r²SCAN run on Pd8Bi3Te (palladium bismuth telluride) in Cm finished: avg. Bader charge (Pd) = -0.24 e, avg. Bader charge (Bi) = 0.55 e, avg. Bader charge (Te) = 0.24 e
r²SCAN run on intermetallic Rh2PtZn4 in I4/mmm finished: avg. Bader charge (Rh) = -0.55 e, avg. Bader charge (Pt) = -0.86 e, avg. Bader charge (Zn) = 0.49 e
r²SCAN run on intermetallic Sr2CuGa3Al4 in P-4m2 finished: avg. Bader charge (Sr) = 1.33 e, avg. Bader charge (Cu) = -1.08 e, avg. Bader charge (Ga) = -1.76 e, avg. Bader charge (Al) = 0.93 e
r²SCAN run on KSeO2Cl in P21/m finished: avg. Bader charge (K) = 0.90 e, avg. Bader charge (Se) = 1.85 e, avg. Bader charge (Cl) = -0.59 e, avg. Bader charge (O) = -1.08 e